{"formula": "ReAgKBr6", "sg": "P312, no. 149", "xc": "r²SCAN", "formation enthalpy [eV/atom]": -0.90}
{"formula": "Na4HF3", "sg": "Pm-3m, no. 221", "case": "Li_Na (next to 4 F and 2 H), site fraction 1/16", "xc": "SevenNet-l3i5 (machine-learned potential)", "substitutional energy [eV]": -0.19}
{"formula": "Ti3HfC2N2", "sg": "R3m, no. 160", "case": "(11-20)-oriented surface, 7.7 Å thick", "xc": "HSE06", "electron work function [eV]": 3.28}
{"formula": "Mo3W2Nb", "sg": "Cmmm, no. 65", "case": "(010)-oriented surface, 19.0 Å thick", "xc": "HSE06", "remark": "doubtful: it includes the strain energy of another functional's geometry", "surface energy γ [J/m^2]": 4.46}
{"formula": "AuIrSr4", "sg": "P4/mmm, no. 123", "case": "(101)-oriented surface, 12.7 Å thick", "xc": "HSE06", "computed band gap [eV]": 0.00}
{"formula": "MnIn2TeO8", "sg": "Cmmm, no. 65", "case": "(010)-oriented surface, 10.4 Å thick", "xc": "r²SCAN", "average nearest-neighbor distance [Å]": 1.944, "geometric slab thickness excluding atomic radii [Å]": 9.392, "closest atom–atom distance [Å]": 1.838}
{"formula": "AlY2LaO6", "sg": "Pmn2_1, no. 31", "case": "Sc_La, site fraction 1/4", "xc": "r²SCAN", "a [Å]": 9.047, "b [Å]": 5.515, "unit-cell edge length c [Å]": 5.502, "avg. dopant–NN distance (5 neighbors) [Å]": 2.087, "atomic volume change ΔΩ/Ω0 [%]": -1.362}
{"formula": "ordered Ga0.25Al0.75Sb", "sg": "I-42m, no. 121", "xc": "r²SCAN", "computed widest gap in the density of states around EF [eV]": 1.070, "computed gap between the highest occupied and lowest unoccupied levels [eV]": 1.070}
{"formula": "Mo2WO6", "sg": "P4_2/mnm, no. 136", "case": "(100)-oriented surface, 9.8 Å thick", "xc": "GGA-PBEsol", "surface energy γ [J/m^2]": 1.51}
{"formula": "Ga4Li4S4TeSe3", "sg": "P1, no. 1", "xc": "HSE06", "average distance from Se to its 4 nearest neighbors [Å]": 2.496}
{"formula": "Cu3Ag2Co", "sg": "P-3m1, no. 164", "case": "(10-10)-oriented surface, 6.9 Å thick", "xc": "r²SCAN", "surface energy γ [J/m^2]": 1.23}
{"formula": "In5NiY3", "sg": "P-62m, no. 189", "xc": "HSE06", "DOS near EF (about ±0.2 eV) [states/eV per atom]": 0.252}
{"formula": "GaRbBr6", "sg": "P1, no. 1", "xc": "DD-r2SCANH", "computed widest gap in the density of states around EF [eV]": 5.102, "computed gap between the highest occupied and lowest unoccupied levels [eV]": 5.102}
{"formula": "TiRh3", "sg": "Pm-3m", "case": "Pb substituting for Ti, 1 in 8", "xc": "SevenNet-l3i5 (machine-learned potential)", "substitutional energy [eV]": 2.43}
{"formula": "AlCu2Ni3", "sg": "P-3, no. 147", "case": "neutral H_i, supercell of 36 atoms", "xc": "optB88-vdW", "DOS near EF (about ±0.4 eV) [states/eV per atom]": 0.776}
{"formula": "PbCs2O2", "sg": "P-1, no. 2", "xc": "HSE06", "a [Å]": 7.881, "b [Å]": 8.220, "unit-cell edge length c [Å]": 11.01, "calculated density [g/cm3]": 5.671, "average nearest-neighbor distance [Å]": 2.459, "closest atom–atom distance [Å]": 2.111}